First-principles data

We ran rev-vdW-DF2 on atomic N adsorbed on Ir(111) precovered with 1.9 (Cp) per nm² (1.61 nm² cell) (remark: the layer has a lower arrangement that the search missed) and found that its closest N(ads)–Ir(surf) contact is 1.96 Å.